DFT results

r²SCAN predicts that CuNbPd₆ (P4/mmm, #123) has an absolute value of the nuclear quadrupole coupling constant of copper of 4.39 MHz and a position of the highest-frequency peak in the copper NQR spectrum of 2.20 MHz.

r²SCAN gives Yb2Co3Ga9 (Cmcm) an Yb 5d partial density of states at the Fermi level per eV per Yb atom of 0.51, an Yb 4f partial density of states at the Fermi level per eV per Yb atom of 1.23, a Co 3d partial density of states at the Fermi level per eV per Co atom of 0.97, a Ga 4s partial density of states at the Fermi level per eV per Ga atom of 0.029 and a Ga 4p partial density of states at the Fermi level per eV per Ga atom of 0.24.